| Crystal | System | Theory | Remark | ¹⁷O quadrupolar coupling constant C_Q [MHz] | EFG asymmetry parameter η |
|---|---|---|---|---|---|
| low-density a-InGaZnO₄ (ρ = 5.24 g/cm³) | O atom (bonded to 1 In and 2 Ga at 1.87 to 2.20 Å), quenched, defect-free, sample ID 5 | r2SCAN | such values missed their lab check; a learned potential made the glass | 6.68 | 0.53 |